freestanding (211)-oriented antipolar Pbca ZrO2 thin film with a thickness of 2 cation layers, Miller indices referred to a 10.1 × 5.3 × 5.1 Å cell, clean surface by r²SCAN+rVV10 (remark: not checked against measurements; it may have no barrier to the lower form; only metastable) => average Bader charge per cation in cation layer 1 from each surface, both sides averaged 2.65 e
amorphous In-Ga oxide (In:Ga = 1:1), O atom (bonded to 2 In and 1 Ga; 2.68 Å from the defect) at interstitial H (charge -1; as a hydroxyl; nearest metals Ga at 2.4 Å, Ga at 2.5 Å, In at 2.7 Å, In at 2.7 Å and Ga at 2.7 Å) by r²SCAN (remark: such values missed their lab check; a learned potential made the glass; metals trap two of the electrons, and in HSE06 such forms are almost never as stable as charge +1; includes a lasting rearrangement of the glass) => ¹⁷O quadrupole coupling constant (C_Q) 4.46 MHz, η (EFG) 0.32
β-Ga2O3 (space group C2/m), Cr on Ga's site, on the Ga site with 6 O neighbours at a mean 2.00 Å, net spin 1 μB at charge +2 and 2 μB at charge +1, in a metastable form at charge +2 by r²SCAN (remark: may be a broken-symmetry spin state; the carrier changes its orbital on the way; one charge would lose its carrier to a band; from an extrapolated curve; such barriers missed their lab check, and real ones can be far lower) => ΔEb for electron capture, q = +2 (classical, from potential energy curves along the configuration coordinate) 1.71 eV
gas-phase reaction MoF6 + Si(NH2)3 → MoF5 + SiF(NH2)3, second reactant: a molecular model of a K centre, which is a threefold Si with an unpaired electron; surface modeled: silicon nitride by ωB97M-V//ωB97X-D3(BJ) (remark: not checked against measurements; the pair has a much lower bound form, so the molecule may stay on the site instead) => enthalpy of reaction at 298 K -347.3 kJ/mol, ΔGr at 1 bar and 100 °C -356.1 kJ/mol, ΔGr at 1 bar and 200 °C -358.3 kJ/mol, ΔGr at 1 bar and 300 °C -360.4 kJ/mol, ΔGr at 1 bar and 400 °C -362.4 kJ/mol
bare molybdenum(110), reaction [CH3O3S]* + Mo(CO)6 → [CH3O3S]Mo(CO)5* + CO at a full inhibitor layer of methanesulfonic acid (bound by MeSO3H → CH3SO3* + ½ H2; 5.9 per nm²), A = 1.54 nm² per cell by r²SCAN+rVV10 => net Bader charge of the reacting O atom at the TS -1.41 e, net Bader charge of the reacting Mo atom at the TS 1.44 e, net Bader charge of the reacting C atom at the TS 1.17 e
amorphous In-Ga-Zn oxide (In:Ga:Zn = 4:2:3), In atom (bonded to 4 O; to 5 O without the defect; 2.38 Å from the defect) at an O vacancy holding one H (charge -1; as H on metal; the missing O was bonded to 3 In and 1 Zn; nearest metals In at 1.9 Å, In at 2.2 Å, In at 2.2 Å, In at 2.4 Å and Zn at 2.9 Å) by LAK on r²SCAN geometries (remark: such values missed their lab check, which had only other elements; a learned potential made the glass; it may ionize in a larger cell; metals trap two of the electrons, and in HSE06 such forms are almost never as stable as charge +1) => QCC C_Q for In-115 167 MHz
iridium monosilicide (space group Pnma), interstitial hydrogen, most stable site without zero-point energy, H next to 2 Ir and 2 Si, H taken from H2 gas by r²SCAN (remark: not checked against measurements) => solution energy without ZPE correction 0.61 eV
hydroxylated (001) surface of monoclinic HfO2 with 7.6 bridging OH groups per nm², band of the O-H stretch of weakly hydrogen-bonded OH bonded to two Hf (2 modes per cell) at the reacting site after the step O-H* + HfCl4 → O-HfCl3* + HCl, in-plane cell area of 1.1 nm² by PBEsol (remark: not checked against measurements; the product may have lower forms) => IR intensity per cell with the field normal to the surface 80 km/mol